Calculated properties

[PBEsol] In,Ta-codoped polar orthorhombic HfO2 (Pca2₁) with 12.5% In and 12.5% Ta on the cation sites, unstressed, disorder represented by a single Hf24In4Ta4O64 quasirandom cell (remark: not checked against measurements): cell length a = 5.235 angstrom, b-axis lattice parameter = 5.010 angstrom, lattice parameter c = 5.048 angstrom